Computed values

With r2SCAN+rVV10, we obtain for the reaction O-H* + AsCl3 → O-AsCl2* + HCl (first ligand exchange) on (101)-oriented alpha-cristobalite SiO2 with a silanol number of 4.9 OH/nm2 (all single silanols) (periodic cell with a 1.63 nm² cross section) a H-Cl distance at the transition state (a bond that the reaction forms) of 2.42 Å, a As-O distance at the transition state (a bond that the reaction forms) of 2.17 Å, a O-H distance at the transition state (a bond that the reaction breaks) of 0.98 Å and a As-Cl distance at the transition state (a bond that the reaction breaks) of 2.44 Å.